rutile VO2, at the lattice parameters of CrO2; r2SCAN meta-GGA; mean NN distance 1.888 angstrom; average of the 6 shortest interatomic distances from the V site 1.903 angstrom
Ni2TiGe (P63/mmc), at the lattice parameters of ZrNi2Ge; r2SCAN meta-GGA; mean NN distance 2.493 angstrom; average of the 8 shortest interatomic distances from the Ti site 2.688 angstrom
CuC4N3 (Ima2), on the lattice of AgC4N3; HSE06+D3; mean NN distance 1.302 angstrom; average of the 3 shortest interatomic distances from the Cu site 2.062 angstrom
ZnPb3STe3 (R3m), at the lattice parameters of Hg3ZnSTe3; r2SCAN meta-GGA; mean NN distance 2.524 angstrom; average of the 4 shortest interatomic distances from the Pb site 2.880 angstrom
SnSe2O6 (P21/c), +2.4% biaxial strain in the (100) plane, other dimensions held; HSE06 hybrid DFT; mean NN distance 1.736 angstrom; shortest O–X distance (X in the first shell) 1.689 angstrom; d_max from O to its first coordination shell 1.705 angstrom
AlMo3Zr2 (R-3m), at the lattice parameters of Zr2V3Al; r2SCAN meta-GGA; mean NN distance 2.719 angstrom; average of the 12 shortest interatomic distances from the Mo site 2.846 angstrom
CrMo2W (F-43m), (001) plane strained biaxially by -2.25%, remaining dimensions unchanged; r2SCAN meta-GGA; mean NN distance 2.632 angstrom; shortest Mo–X distance (X in the first shell) 2.632 angstrom; d_max from Mo to its first coordination shell 2.632 angstrom
MgCa2NAs (P4/mmm), at the lattice parameters of Ca2MgNSb; r2SCAN meta-GGA; mean NN distance 2.496 angstrom; average of the 12 shortest interatomic distances from the As site 3.334 angstrom
NbV3Hf2N6 (P-6m2), at the lattice parameters of Hf2Ta3NbN6; r2SCAN meta-GGA; mean NN distance 2.207 angstrom; average of the 6 shortest interatomic distances from the V site 2.176 angstrom
Ti2MgB6 (P6/mmm), at the lattice parameters of MgSc2B6; r2SCAN meta-GGA; mean NN distance 2.018 angstrom; average of the 12 shortest interatomic distances from the Ti site 2.512 angstrom
Ga2Ag3Sr (P6/mmm), at the lattice parameters of SrPt3Ga2; r2SCAN meta-GGA; mean NN distance 2.686 angstrom; average of the 8 shortest interatomic distances from the Ag site 2.701 angstrom
Zr2Si (I4/mcm), (001) plane strained biaxially by +1.6%, remaining dimensions unchanged; r2SCAN meta-GGA; mean NN distance 2.791 angstrom; shortest Si–X distance (X in the first shell) 2.649 angstrom; d_max from Si to its first coordination shell 2.862 angstrom
InSbGeTe4 (R3m), (0001) plane strained biaxially by +2%, remaining dimensions unchanged; r²SCAN+rVV10; mean NN distance 2.971 angstrom; shortest Sb–X distance (X in the first shell) 3.005 angstrom; d_max from Sb to its first coordination shell 3.221 angstrom
AgCuGeS2Te (Cm), (010) plane strained biaxially by +3%, remaining dimensions unchanged; r2SCAN meta-GGA; mean NN distance 2.391 angstrom; shortest Ge–X distance (X in the first shell) 2.236 angstrom; d_max from Ge to its first coordination shell 2.271 angstrom
ordered InP0.5Sb0.5 (R3m), at the lattice parameters of In2AsSb; r2SCAN meta-GGA; mean NN distance 2.687 angstrom; average of the 4 shortest interatomic distances from the P site 2.672 angstrom
VZrTaN3 (P3), at the lattice parameters of TaNbVN3; r2SCAN meta-GGA; mean NN distance 2.047 angstrom; first-shell ⟨d⟩ at the Zr site 2.153 angstrom
Mg3Cd2HgSe6 (P3m1), on the lattice of Mg3Cd2HgS6; r2SCAN meta-GGA; mean NN distance 2.489 angstrom; average of the 4 shortest interatomic distances from the Se site 2.505 angstrom
KLi2PS4 (I-42m), on the lattice of KLi2AsS4; r2SCAN meta-GGA; mean NN distance 2.330 angstrom; average of the 4 shortest interatomic distances from the P site 2.058 angstrom
alpha-Zr, sheared by +3% between the [11-20] and [0001] axes; r2SCAN meta-GGA; mean NN distance 3.152 angstrom; shortest Zr–X distance (X in the first shell) 3.152 angstrom; d_max from Zr to its first coordination shell 3.242 angstrom
Na2KSbO4 (I-42m), at the lattice parameters of RbNa2SbO4; r2SCAN meta-GGA; mean NN distance 2.121 angstrom; average of the 8 shortest interatomic distances from the K site 3.014 angstrom
CdK2SiTe4 (I-42m), sheared by +2.4% between the [110] and [001] axes; r2SCAN meta-GGA; mean NN distance 2.841 angstrom; shortest Cd–X distance (X in the first shell) 2.870 angstrom; d_max from Cd to its first coordination shell 2.874 angstrom
GaRbF4 (P4/mmm); HSE06 hybrid DFT (remark: doubtful: two programs disagree under PBEsol); mean NN distance 2.070 angstrom; unit-cell parameter c 6.402 angstrom
Cu2Mg2Ba (I4/mmm), at the lattice parameters of CaMg2Cu2; r2SCAN meta-GGA; mean NN distance 2.713 angstrom; average of the 16 shortest interatomic distances from the Ba site 3.401 angstrom
Al2PbMn (I4/mmm), at the lattice parameters of MnGaAl2; r2SCAN meta-GGA; mean NN distance 2.683 angstrom; average of the 12 shortest interatomic distances from the Pb site 2.728 angstrom